Compound  Space group  Method  Energy of formation [eV per atom]
scandium chromium silicide Sc$_{3}$Cr$_{2}$Si$_{3}$  Cmcm, No. 63  DFT (r2SCAN)  -0.63